Computed values

In experiments on LiTaO3 (R3c), the smallest direct gap is 4.9 eV (298 K).
Task: estimate the LAK result for paraelectric LiTaO₃.
Answer: calculated min. direct gap 4.101 eV